{"formula": "4H-SiC", "case": "C-site Y, 4H structure, Y displaced from the quasi-cubic C site on relaxation, defect charge +2, 1 unpaired spin, no electron-phonon scattering, defect density 1e20 cm^-3, orientationally averaged", "xc": "HSE06 (partly with r2SCAN force constants) + T-matrix and Boltzmann transport", "remark": "the same calculation in r2SCAN missed its lab check on dopants that give free carriers; the defect's scattering is probably a little low; leaves out scattering by the defect's spin or reorientation; from a small supercell, whose images affect the defect strongly", "reduction of the lattice thermal conductivity at 300 K [%]": 76, "added thermal resistivity at 300 K [m K/kW]": 6.6}
{"formula": "adsorbed cyclic CH(SiCl2)CHCHCHCH on the Si-terminated RhSi(011) surface (MnP structure type, lattice parameters b < a < c)", "xc": "rev-vdW-DF2", "net Bader charge on the adsorbate [e]": -1.07, "work function change on adsorption (one adsorbate per 1.58 nm²) [eV]": -0.17, "highest harmonic wavenumber of the adsorbate [cm-1]": 3097}
{"formula": "diamond-cubic Ge", "sg": "Fd-3m, #227", "case": "S substitutional, at the measured lattice, charge 0, atom: Ge with 3 Ge at 2.47 Å, 2.1 Å from the defect", "xc": "r2SCAN ΔSCF", "remark": "such values missed their lab check; one k-point can split like atoms by about 0.3 eV", "core-level Ge 2p binding-energy shift (relative to the perfect crystal) [eV]": -0.91, "initial-state part of the Ge 2p shift (relative to the perfect crystal) [eV]": -0.92, "final-state (screening) part of the Ge 2p shift (relative to the perfect crystal) [eV]": 0.01}
{"formula": "gas-phase reaction AlMeCl2 + NH3 → AlCl2(NH2) + CH4", "xc": "ωB97M-V//PBE0-D3(BJ)", "remark": "not checked against measurements; the barrier from the reactants' complex may be much higher", "activation enthalpy at 298 K (one step, from separated reactants) [kJ/mol]": 15.9, "Gibbs energy of activation at 298 K and 1 bar (one step, from separated reactants) [kJ/mol]": 62, "Gibbs energy of activation at 500 K and 1 bar (one step, from separated reactants) [kJ/mol]": 93, "Gibbs energy of activation at 700 K and 1 bar (one step, from separated reactants) [kJ/mol]": 123}
{"formula": "one CO2 molecule on free-standing pristine hexagonal bilayer SiO2", "xc": "RPBE-D3(0) on r2SCAN+rVV10 geometries", "remark": "r2SCAN+rVV10 missed its lab check on the few such cases measured", "adsorption energy (in its physisorption well, negative if bound) [eV]": -0.156, "energy relative to the free gas (in its well within the opening) [eV]": 0.395}
{"formula": "OH adsorbed on the (100) facet of RuAl with Al as the terminating layer", "xc": "optB88-vdW//rev-vdW-DF2", "remark": "the same calculation in rev-vdW-DF2 missed its lab check", "formation energy (against H2O(g) and H2(g)) [eV]": -1.47}
{"formula": "amorphous InGaZnO4 cooled from the melt at 270 K/ps", "case": "O atom (bonded to 1 In and 2 Ga; 3.12 Å from the defect) at interstitial H (charge -1; as a hydroxyl; nearest metals In at 2.5 Å, In at 2.5 Å, In at 2.8 Å, Zn at 2.8 Å and In at 3.0 Å)", "xc": "r²SCAN", "remark": "such values missed their lab check; a learned potential made the glass; metals trap two of the electrons, and in HSE06 such forms are almost never as stable as charge +1", "quadrupole coupling C_Q of ¹⁷O [MHz]": 6.70, "field-gradient asymmetry η": 0.29}
{"formula": "Mo", "sg": "Im-3m", "case": "in shear on (110) along [001], other stresses relaxed", "xc": "r²SCAN", "strain normal to the plane (at 1.4% shear strain) [%]": 0.0, "strain normal to the plane (at 3.5% shear strain) [%]": 0.1, "strain normal to the plane (at 7% shear strain) [%]": 0.5, "strain normal to the plane (at 10.5% shear strain) [%]": 1.1, "strain normal to the plane (at 14% shear strain) [%]": 1.9, "strain normal to the plane (at 17.5% shear strain) [%]": 3.0}